Compound & Space group & Case & Method & Result \\
\hline
FeGe$_2$ & I4/mcm, #140 & Fe-site Al, 1 in every 8 substituted & r2SCAN & unit-cell edge length a 5.971 Å; lattice constant c 4.945 Å; average bond length at the dopant site (10 nearest neighbors) 2.637 Å; per-atom volume change ΔV/V$_0$ 2.376 % \\
Cd4SSe3 & Pmm2 & Cl substituting for S, 1 in 4 & r²SCAN+D3(BJ) & calculated max. energy gap near E$_F$ 1.070 eV; calculated HOMO-LUMO energy gap ΔE$_{HL}$ 0.000 eV \\